W₂ReMoO₈, 2D sheet / PBE (remark: doubtful: it includes the strain energy of another functional's geometry) / energy of mixing from WMoO4 and WReO4 as such sheets: -0.761 meV/atom